Simulation summary

PBEsol gives Cs3F2Cl (No. 164) (remark: doubtful) a hole mass (harmonic mean over directions) of 3.795 m_e.
MGGAC gives Ba2MgB2S6 (C2/m) (remark: doubtful) a hole mass (harmonic mean over directions) of 0.840 m_e.
TASK predicts that ordered WSe0.5Te1.5 (No. 11) (remark: doubtful) has a hole mass (harmonic mean over directions) of 1.252 m_e.
r²SCAN gives Y2Cu2O2SeS (No. 74) a hole mass (harmonic mean over directions) of 0.832 m_e and an energy of mixing from YCuOSe and YCuOS in the P4/nmm structure of 3.397 meV/atom.